Computed values

crystal; space group; case; theory; heat of solution of Hf [eV]; heat of solution of Hf at saturation [eV]; change of volume by one atom of Hf [Å³]
CoIr3; I4/mmm; dilute limit of Hf doping; r2SCAN; -2.22; 1.17; 8.4